Simulation summary

Formula & Case & Theory & Remark & ICOHP before modification, averaged over the intact back bonds between Zn and lifted surface O bound to 2 added H [eV] & Post-modification average ICOHP of the intact back-bonds to Zn from a raised surface O coordinated to 2 added H [eV] \\
\hline
initially bare amorphous InGaZnO4, after adsorbing 7.7 HBr per nm² & 1.16 nm² cell & r2SCAN+rVV10 & a rebuilt layer, which a real surface needn't reach; from a provisional projection; one patch of a glass that a learned potential made & -2.52 & -1.56 \\